{"compound": "CsRbAl6Ge2Sb4", "space_group": "Pmn21", "method": "HSE06 hybrid DFT", "atomic volume [Å3/atom]": 27.6}
{"compound": "Cu₂Be₁₃Te₁₄", "space_group": "No. 6", "system": "(010) facet", "method": "r2SCAN+rVV10", "remark": "may be polar", "surface formation energy [J/m²]": 0.59}
{"compound": "CaAs₂O₆", "space_group": "No. 162", "system": "wavelength: 193, thickness: 2000, diameter: 80, bias: 5, gap: HSE06, bands: semilocal", "method": "a photodiode's simulation (drift-diffusion, with HSE06's gap and AMSET on r2SCAN's bands)", "PD bandwidth [GHz]": 5.29, "QE at 193 nm [%]": 100, "bandwidth × quantum efficiency [GHz]": 5.29, "photocurrent density at saturation [A/cm²]": 491.3}
{"compound": "In₄Se₃", "space_group": "No. 51", "method": "r2SCAN meta-GGA", "atomic volume [Å3/atom]": 31.8}